First-principles data

Compound & Case & Functional & Metastable transition level above valence band (+1/0) [eV] & Metastable transition level below conduction band (+1/0) [eV] & Metastable transition level above valence band (0/-1) [eV] & Metastable transition level below conduction band (0/-1) [eV] \\
\hline
m-HfO$_2$ & H$_{\mathrm{i}}$ & HSE06 & 5.44 & 0.25 & 2.67 & 3.02 \\